orthorhombic LiGaSe$_{2}$(010)
functional: r2SCAN+rVV10
surface energy: 0.5 J/m2

Rb$_{2}$CdGeSe$_{4}$ (No. 70)
functional: r2SCAN meta-GGA
calculated band gap: 2.5 eV

V$_{3}$WAl$_{2}$C$_{2}$ (No. 156)
functional: r2SCAN meta-GGA
density: 7.06 g/cm³
energy above competing phases: 45 meV/atom
cohesive energy: 6.01 eV/atom
states at Fermi level: 0.53 per eV per atom

CsNdCdTe3 (Cmcm)
functional: HSE06 hybrid DFT
remark: 4f levels left out
calculated least direct gap: 2.22 eV
calculated band gap with spin-orbit coupling: 1.90 eV

Bi7Cd16AlSb8O48 (R3)
functional: r2SCANh
calculated band gap with spin-orbit coupling: 3.06 eV
density: 7.80 g/cm³
energy above competing phases: 55 meV/atom

Ba$_{4}$O$_{3}$ (No. 166)
functional: rev-vdW-DF2
barrier to sliding: 0.54 meV/Å²
barrier to sliding, at the harder gap if there are two: 0.54 meV/Å²

ZnBe$_{3}$Se$_{4}$ (No. 215), Tl-for-Zn substitution
functional: the study of a defect (r2SCAN, against HSE06's band edges)
defect's formation energy in mid-gap, under the growth that favours it: 1.66 eV

CaHfN$_{2}$ (No. 166)
functional: HSE06 hybrid DFT
calculated least direct gap: 2.33 eV
calculated band gap with spin-orbit coupling: 1.40 eV

NiCrTe$_{4}$ (No. 12)
functional: r2SCAN+rVV10
barrier to sliding: 4.05 meV/Å²
barrier to sliding, at the harder gap if there are two: 4.05 meV/Å²

Sc$_{2}$NiSi$_{3}$ (No. 191)
functional: r2SCAN meta-GGA
formation energy: -0.8 eV/atom

LiY$_{3}$Ga$_{2}$ (No. 123)
functional: r2SCAN meta-GGA
magnetic moment: 0.0 μB/atom

4H-SnS$_{2}$, Y-for-Sn substitution
functional: the study of a defect (r2SCAN+rVV10, along one configuration coordinate)
width of the defect's emission band at half its height, at 300 K: 0.41 eV
defect's Huang-Rhys factor: 18.0

Sr$_{3}$MnTi$_{2}$O$_{9}$ (No. 123)
functional: HSE06 hybrid DFT
calculated least direct gap: 1.71 eV

As$_{2}$TeSe$_{6}$ (No. 12)
functional: vdW-DF3-opt2
density: 5.79 g/cm³
energy above competing phases: 64 meV/atom
states at Fermi level: 0.42 per eV per atom

Mo$_{2}$In(01$\bar{1}$1) (No. 164)
functional: RPBE
adsorption energy of N by RPBE: -0.75 eV

Li$_{3}$Al$_{2}$CrO$_{6}$ (No. 12)
functional: r2SCAN meta-GGA
volume: 8 Å³/atom